Simulation summary

Calculations on the antipolar Pbca phase of HfO2 with Mg and Mo substituted on 6.25% and 6.25% of the cation sites, respectively (zero pressure, one Hf28Mg2Mo2O64 SQS) with r²SCAN+rVV10 yield an effective coordination number of Mg of 6.4, a mean bond length of Mg of 2.161 Å, an effective coordination number of Hf of 6.7, a mean bond length of Hf of 2.127 Å, an effective coordination number of Mo of 6.4 and a mean bond length of Mo of 1.975 Å.

With r²SCAN+rVV10, we obtain for HfO2:(Mg,W) in the polar Pca2₁ phase, on 3.12% and 3.12% of cation sites respectively (zero pressure, one Hf30MgWO64 SQS) an effective coordination number of Mg of 6.3, a mean bond length of Mg of 2.158 Å, an effective coordination number of Hf of 6.7, a mean bond length of Hf of 2.128 Å, an effective coordination number of W of 6.4 and a mean bond length of W of 1.974 Å.

Calculations on Mg/Ta co-doped tetragonal Hf0.5Zr0.5O2 (P42/nmc) with 6.25% Mg and 12.5% Ta on the cation sites (zero pressure, one Hf13Zr13Ta4Mg2O64 SQS) with r²SCAN+rVV10 (remark: the tetragonal cell is distorted, and is tetragonal only on average) yield an effective coordination number of Mg of 4.9, a mean bond length of Mg of 2.060 Å, an effective coordination number of O of 3.2 and a mean bond length of O of 2.113 Å.

With r²SCAN+rVV10, we obtain for Hf0.25Zr0.75O2 in the tetragonal P42/nmc structure with Mg replacing 3.12% of the cations, charge-balanced by vacancies on 1.56% of the O sites (zero pressure, one Zr24Hf7MgO63 SQS) an effective coordination number of Mg of 4.9, a mean bond length of Mg of 2.090 Å, an effective coordination number of Zr of 6.7, a mean bond length of Zr of 2.154 Å, an effective coordination number of Hf of 6.7 and a mean bond length of Hf of 2.141 Å.

With r²SCAN+rVV10, we obtain for B1 MgO with 4 substitutional Cd on the Mg sublattice per 16-formula-unit supercell (single stress-free SQS cell, P1) (remark: not checked against measurements) an effective coordination number of Mg of 5.9, a largest displacement of Mg from its ideal site of 0.09 Å and a largest displacement of O from its ideal site of 0.23 Å.